DFT results

[hybrid DFT (HSE06)] Y4S3O4 in Amm2: electron band mass = 0.36 mₑ